Calculated properties

Crystal  Functional  Remark  Rate per path of descending the step by exchange (25 °C) [s⁻¹]  Rate per path of descending the step by exchange (100 °C) [s⁻¹]
Mo/Cu(111) (single adatom, B step, triangular microfacet)  transition-state theory on RPBE with r2SCAN+rVV10's prefactor  the same calculation in r2SCAN+rVV10 missed its lab check on barriers; the adatom is metastable, as it's lower once it enters or rearranges the surface; the prefactor is assumed, and may be tenfold off  2e+10  4.2e+10